When the etch step Br2(g) → Br (on a further Br) + Br (on the site's neighbour Br and a further Br), with none of the surface's bonds parted (the first reaction of Br2 near the Ge-Ge back bond of (*Ge)3GeBr) on Ge(111):Br (1 Br per top Ge) (1.25 nm² cell) is calculated with r²SCAN+rVV10, the TS bond distance of the Br–Br bond cleaved in the reaction is 3.25 Å.
When the band of the antisymmetric Al-O stretch of OH bonded to two Al (mixed with the bend of OH bonded to two Al; one mode per cell) at the reacting site before the step O-H* + (O)2HfCl2* → (O)3HfCl* + HCl (earlier: HfCl4 binds at O-H and loses Cl as HCl, then the grafted group loses Cl as HCl to another O-H) on hydroxylated α-Al2O3(0001) (15.3 bridging OH/nm²) (1.4 nm² cell) is calculated with PBEsol, the average interatomic distance in the bonds that stretch is 1.846 Å.
We ran PBEsol on isolated Rh_ad on H:Si(100)-(2×1) (one Si–H bond per dimer atom) (remark: the same calculation in r2SCAN+rVV10 missed its lab check on metal adatoms; the adatom is metastable, as it's lower once it enters or rearranges the surface; it lies within the top layers, so is no ordinary adatom) and found that its adsorption energy referenced to the isolated gas-phase atom (negative if bound) is -5.734 eV.
We ran PBEsol ΔSCF on r²SCAN+rVV10 geometries on a surface N atom (bonded to 3 Ga, and to C of the adsorbate; 0.3 Å below the adsorbate-free surface's top heavy atom) beside intact adsorbed CO2 on GaN(10-10) (clean surface) (coverage 1.01 per nm²) (remark: its lab check passed, but had no case like this) and found that its N 1s binding energy (referenced to the vacuum level of the adsorbate-free surface, calibrated to one measured line) is 402.92 eV and its N 1s BE shift from the substrate signal is 0.84 eV.
We ran PBEsol ΔSCF on r²SCAN+rVV10 geometries on a C atom (bonded to H, 2 C and Mg; one of 2 alike) of intact adsorbed MgCp2 on RuAl(110) (clean surface) (coverage 1.00 per nm²) (remark: not checked against measurements; partly dissociated, with a bond stretched by over 18%; at best metastable, as a reacted form is lower) and found that its core-level C 1s binding-energy shift (relative to C bonded to H, 2 C and Mg in gaseous MgCp2, after adding the adsorbate-free surface's work function) is -1.04 eV.
We ran PBEsol on r²SCAN+rVV10 geometries on a vacuum-separated HfO2 (101) slab containing 6 cation planes and constructed from the tetragonal structure (space group P42/nmc) (indexed on a 3.6 × 3.6 × 5.2 Å cell, with 2 H2O taken up on each face, doped with 2 Y for Hf and 1 O vacancy per 45 Å² cell, dopants in the second cation layer at the face with the lower vacuum level before doping) (remark: not checked against measurements; sensitive to the arrangement of H) and found that its ΔE_vac(doped) − ΔE_vac(undoped), both taken as the originally higher-E_vac face minus the originally lower one is 1.14 eV.
We ran ωB97X-D3(BJ) on the product complex of the gas-phase ligand exchange Pt(CH3)2(cod) + Al(C2H5)3 → Pt(C2H5)(CH3)(cod) + Al(C2H5)2(CH3) (singlet; cod: 1,5-cyclooctadiene) and found that its d(Pt–C) for the bond broken by the reaction is 3.76 Å, its Mayer bond order (MBO) of the Pt–C bond cleaved during the reaction is 0.00, its d(Al–C) for the bond broken by the reaction is 3.15 Å, its Mayer bond order (MBO) of the Al–C bond cleaved during the reaction is 0.08, its platinum–carbon distance for the bond that the reaction forms is 2.06 Å and its MBO of the Pt–C bond that forms in the reaction is 0.90.
We ran RPBE//rev-vdW-DF2 on SiCl4 adsorbed on Ru/Si-terminated CsCl-type RuSi(110) precovered with 14.4 Si per nm² (0.97 nm² cell) (remark: the same calculation in rev-vdW-DF2 missed its lab check on clean surfaces) and found that its surface binding energy of the adsorbate, E_b (negative if bound) is 0.23 eV and its change in E_ads with respect to the pristine surface (positive = less strongly bound) is -0.18 eV.
When the reaction P=O + HCl → P(Cl)-OH of one molecule with one P=O bond in phosphosilicate glass with one P to eight Si (modelled as Si32P4O74) (at one 1.45 Å bond picked for a low transition state, with the attacked P bonded to 4 O, and the double bond's O to 1 P) is calculated with r²SCAN+rVV10 (remark: this method missed its lab check on reaction energies; the glass is a bond-switching model), the energy of reaction from the separated gas molecule and glass, negative when energetically favored is 0.65 eV.
When Al_Zn in sphalerite ZnTe (charge +1, Td symmetry, atom: the defect's Al, with 4 Te as neighbours) is calculated with r2SCAN, the highest local vibrational mode (LVM) frequency with only this atom allowed to move is 287 cm^-1, the Einstein wavenumber along the intermediate principal axis (all other atoms fixed) is 287 cm^-1 and the ν̃_E (softest axis, all other atoms fixed) is 287 cm^-1.
When a Si dangling bond (backed by three N) with added F near the interface of Si3N4 on the polar faces of Al0.25Ga0.75N (1.0 Å into the amorphous Si3N4 from interface 2, the N face, (000-1), of Al0.25Ga0.75N against Si3N4) is calculated with HSE06 (remark: one site in one model; this method missed its lab check), the 14N isotropic hyperfine interaction at the main spin-bearing atom, charge state +1 is 29.3 MHz.
When an ordinary bond between two As atoms in the near-interface region of Al2O3 on (001)-oriented, As-terminated In0.5Ga0.5As (1.2 Å into the In0.5Ga0.5As from interface 2, the lower As-terminated (001) face of In0.5Ga0.5As against Al2O3, total charge 0, reaction: among the atoms of As-As + HF, a step that breaks As-H, As-As and Al-F and forms As-As, As-H, Al-O, Al-F, O-Al and Al-F) is calculated with r²SCAN + transition-state theory with a kT/h prefactor (remark: one path at one site in one model; a more direct path may be much lower; not checked against measurements), the order of magnitude, log10(k/s⁻¹), of the forward rate with zero-point vibrational energy correction at 125 °C is -3.2, the order of magnitude, log10(k/s⁻¹), of the forward rate with zero-point vibrational energy correction at 400 °C is 3.6, the log10 of the ZPE-corrected reverse rate constant in s⁻¹ at 125 °C is -15.1 and the log10 of the ZPE-corrected reverse rate constant in s⁻¹ at 400 °C is -3.4.
We ran HSE06 on r²SCAN geometries on a Ga atom (bonded to 4 O; 3.56 Å from the defect) at an O vacancy holding one H (charge -1; as H on metal; the missing O was bonded to 4 In; nearest metals In at 2.2 Å, In at 2.3 Å, In at 2.5 Å, In at 2.6 Å and Ga at 3.5 Å) in amorphous In-Ga-Zn oxide (In:Ga:Zn = 3:1:1) (remark: such values missed their lab check; a learned potential made the glass; it may ionize in a larger cell; metals trap two of the electrons, and in HSE06 such forms are almost never as stable as charge +1; the sign means little, as η is near 1) and found that its nuclear quadrupole coupling constant C_Q of ⁷¹Ga is 25.9 MHz.
When the reaction GeH4(g) → GeH3* + H* (dissociative adsorption) at the two atoms of one dimer (bare Si and bare Si) on otherwise H-terminated 3C-SiC(001)-(2×1) surface (1.52 nm² cell) is calculated with r²SCAN+rVV10 (remark: this method missed its lab check on barriers), the E_a from the adsorbed state is 0.20 eV, the relative energy of the transition state (zero = separated reactants) is -0.33 eV, the backward reaction barrier is 2.89 eV and the overall reaction barrier, maximum energy rise from any state to a subsequent state is 0.20 eV.
When a free-standing 1.24 nm thick (111) film of TiSi2 [Fddd] (with a the shortest axis and c the longest, 20 atomic layers, both faces Si-terminated and cut 0.28 Å above the next Si layer, with 4.4 F atoms/nm² adsorbed in an ordered layer on the top face) is calculated with RPBE on rescaled r²SCAN geometries (remark: not checked against measurements; for the clean film: partly reconstructed from the ideal cut), the energy of adsorption per fluorine atom from 1/2 F2, negative when bound, neglecting zero-point vibrations is -3.70 eV.
We ran r²SCAN on HSE06 geometries on the La_Zr–Nb_Zr complex in monoclinic ZrO2 (charge -1, spin 1/2, about C1 symmetry, nucleus: O with 3 Zr at 2.08 to 2.35 Å, 1 Nb at 2.25 Å and 1 O at 2.39 Å, 2.25 Å from the atom with the most spin) (remark: in a test radical the isotropic part was over 25% off the all-electron value) and found that its ¹⁷O A_iso is -2.85 MHz and its anisotropic part b of the ¹⁷O hyperfine interaction (A∥ = a_iso + 2b) is -2.98 MHz.